* Hf2ZrGeO8 (P2/m): DFT-PBEsol static εr 25
* YInN2 (P4/nmm): DFT-r2SCAN (remark: doubtful) static εr 56
* HfZrSi2O8 (I-4m2), +2.4% uniaxial strain along [100], other dimensions held: DFT-PBE static εr 14
* beta-Si3N4, pressurized to 2.5 GPa: DFT-PBEsol static εr 8; vs measured: Si3N4 (β, P63/m) at ambient pressure: static permittivity 7.9 (ceramic, 298 K)